First-principles data

With DFT (r2SCAN), we obtain for CsScSe2 (C2/c) an average Sc-site bond length (4 nearest neighbors) of 2.568 Å. With hybrid DFT (HSE06), we obtain for monoclinic AsS₃Sc₃ (Cm, #8) an average Sc-site bond length (4 nearest neighbors) of 2.515 Å. Calculations on monoclinic BaO₈PbSc₄ (Pm, #6) with DFT (r2SCAN) yield an average Sc-site bond length (4 nearest neighbors) of 1.986 Å.